Within LDA, Cu2NI [I-4m2] (at 4 GPa) is found to have a DOS within ~0.2 eV of E_F of 0.652 states/eV per atom and an average Fermi velocity of 3.611 10⁵ m/s.

In2CuAg [#25] (at 8 GPa) was studied in LDA, where its DOS within ~0.2 eV of E_F equals 0.250 states/eV per atom and its average Fermi velocity equals 9.699 10⁵ m/s.

tantalum carbide (TaC) [#216] was studied in RPBE, where its DOS within ~0.2 eV of E_F equals 0.347 states/eV per atom and its average Fermi velocity equals 7.129 10⁵ m/s.

Al2B2N3P [#187] was studied in r²SCAN+rVV10 (remark: doubtful), where its DOS within ~0.2 eV of E_F equals 0.091 states/eV per atom.